Calculated properties

- Ba6P2NBr3 (C2/m): r2SCAN+rVV10 first-neighbor distance r(Ba–N) 2.84 Å, first-neighbor distance r(Ba–P) 3.14 Å, first-neighbor distance r(Ba–Br) 3.40 Å
- Sc2AlCrO6 (R3): r2SCAN+U first-neighbor distance r(Al–O) 1.88 Å, first-neighbor distance r(Cr–O) 1.97 Å, first-neighbor distance r(Sc–O) 2.05 Å